{"compound": "missing O atom with 2 H atoms added, near the boundary of amorphous ZrO₂ on amorphous Al₂O₃", "system": "at a depth of 0.1 Å in amorphous Al₂O₃ from interface 1", "method": "TASK", "remark": "one site in one model; a metastable level in HSE06; the same calculation in HSE06 missed its lab check", "+1/0 trap level above the valence band edge of amorphous ZrO₂ [eV]": 2.11}